Simulation summary

HgCdGeS4 (space group Pc), (110) surface by HSE06, as a correction to r2SCAN+rVV10 -> IP (HSE06, most stable facet) 6.76 eV, HSE06 electron affinity 4.08 eV
(0001)-oriented Hg<sub>2</sub>PbS<sub>2</sub>O<sub>6</sub>F<sub>8</sub> surface (space group P-3) by HSE06, as a correction to r2SCAN+rVV10 -> IP (HSE06, most stable facet) 9.16 eV, HSE06 electron affinity 5.89 eV
(010)-oriented monoclinic Cu<sub>2</sub>SiS<sub>3</sub> surface (space group Cc) by HSE06, as a correction to r2SCAN+rVV10 -> IP (HSE06, most stable facet) 5.98 eV, HSE06 electron affinity 3.47 eV
(11-20)-oriented AgCl surface (space group P6<sub>3</sub>/mmc) by HSE06, as a correction to r2SCAN+rVV10 (remark: about 1.0 eV less on a face of like energy) -> IP (HSE06, most stable facet) 7.83 eV, HSE06 electron affinity 5.02 eV [expt.: AgCl (Fm-3m): ionisation energy 6 eV (photoemission threshold), electron affinity 3 eV]
(110)-oriented half-Heusler IrHfSb surface by HSE06, as a correction to r2SCAN+rVV10 -> IP (HSE06, most stable facet) 4.45 eV, HSE06 electron affinity 2.68 eV
Li2CaSiS4 (space group I-42m), (100) surface by HSE06, as a correction to r2SCAN+rVV10 -> IP (HSE06, most stable facet) 7.19 eV, HSE06 electron affinity 3.49 eV
(100)-oriented CdHg<sub>2</sub>SeS<sub>2</sub> surface (space group Cmc2<sub>1</sub>) by HSE06, as a correction to r2SCAN+rVV10 -> IP (HSE06, most stable facet) 5.48 eV, HSE06 electron affinity 4.60 eV
(001)-oriented Cd<sub>4</sub>OHS<sub>3</sub>Br surface (space group P2<sub>1</sub>/m) by HSE06, as a correction to r2SCAN+rVV10 -> IP (HSE06, most stable facet) 7.47 eV, HSE06 electron affinity 5.08 eV
(001)-oriented Ga<sub>2</sub>HgSe<sub>2</sub>S<sub>2</sub> surface (space group P-4m2) by HSE06, as a correction to r2SCAN+rVV10 -> IP (HSE06, most stable facet) 7.06 eV, HSE06 electron affinity 5.83 eV
(1-43)-oriented Al<sub>5</sub>Cd<sub>4</sub>CsTe<sub>12</sub> surface (space group P1) by HSE06, as a correction to r2SCAN+rVV10 (remark: a learned potential puts a cut that couldn't be used 0.08 J/m² lower) -> IP (HSE06, most stable facet) 5.78 eV, HSE06 electron affinity 3.05 eV
(001)-oriented Y<sub>2</sub>Cs<sub>2</sub>OF<sub>6</sub> surface (space group Immm) by HSE06, as a correction to r2SCAN -> IP (HSE06, most stable facet) 5.94 eV, HSE06 electron affinity 0.13 eV
(100)-oriented TlBO<sub>3</sub> surface (space group Pnma) by HSE06, as a correction to r2SCAN+rVV10 (remark: about 0.4 eV less on a face of like energy) -> IP (HSE06, most stable facet) 8.06 eV, HSE06 electron affinity 5.76 eV
(10-10)-oriented wurtzite BeTe surface (space group P6<sub>3</sub>mc) by HSE06, as a correction to r2SCAN -> IP (HSE06, most stable facet) 5.56 eV, HSE06 electron affinity 2.65 eV
(110)-oriented GaMg<sub>2</sub>PN<sub>4</sub> surface (space group Pmn2<sub>1</sub>) by HSE06, as a correction to r2SCAN+rVV10 -> IP (HSE06, most stable facet) 5.01 eV, HSE06 electron affinity 0.92 eV
(001)-oriented Cd<sub>3</sub>S<sub>3</sub>HCl surface (space group Pm) by HSE06, as a correction to r2SCAN+rVV10 (remark: from the mean of two unlike faces) -> IP (HSE06, most stable facet) 7.22 eV, HSE06 electron affinity 4.47 eV
(0001)-oriented MoW<sub>3</sub>Ta<sub>3</sub>LaS<sub>14</sub> surface (space group P-6) by HSE06, as a correction to r2SCAN+rVV10 -> IP (HSE06, most stable facet) 3.40 eV, HSE06 electron affinity 1.86 eV
HgZn11Ga4S16Cl4 (space group P-4), (001) surface by HSE06, as a correction to r2SCAN+rVV10 -> IP (HSE06, most stable facet) 8.76 eV, HSE06 electron affinity 6.02 eV
(110)-oriented half-Heusler ZrFeTe surface by HSE06, as a correction to r2SCAN+rVV10 -> IP (HSE06, most stable facet) 3.68 eV, HSE06 electron affinity 1.89 eV
WSeS (space group P-3m1), (0001) surface by HSE06, as a correction to r2SCAN+rVV10 (remark: about 0.7 eV more on a face of like energy) -> IP (HSE06, most stable facet) 4.24 eV, HSE06 electron affinity 3.27 eV
Zn2SnSiN4 (space group Pmn21), (010) surface by HSE06, as a correction to r2SCAN+rVV10 -> IP (HSE06, most stable facet) 6.10 eV, HSE06 electron affinity 3.51 eV
(001)-oriented Cd<sub>7</sub>Zn<sub>2</sub>OHSe<sub>2</sub>S<sub>6</sub>Cl surface (space group P2<sub>1</sub>/m) by HSE06, as a correction to r2SCAN+rVV10 -> IP (HSE06, most stable facet) 7.40 eV
(010)-oriented InO<sub>2</sub>H surface (space group Pmn2<sub>1</sub>) by HSE06, as a correction to r2SCAN+rVV10 (remark: about 1.2 eV more on a face of like energy) -> IP (HSE06, most stable facet) 6.24 eV, HSE06 electron affinity 2.53 eV
CaIn(OH)S2 (space group R-3m), (0001) surface by HSE06, as a correction to r2SCAN+rVV10 -> IP (HSE06, most stable facet) 7.64 eV, HSE06 electron affinity 4.67 eV
(001)-oriented Tl<sub>3</sub>In<sub>5</sub>O<sub>16</sub>H<sub>16</sub>F<sub>8</sub> surface (space group P-1) by HSE06, as a correction to r2SCAN+rVV10 (remark: from the mean of two faces 0.8 eV apart) -> IP (HSE06, most stable facet) 8.42 eV, HSE06 electron affinity 5.14 eV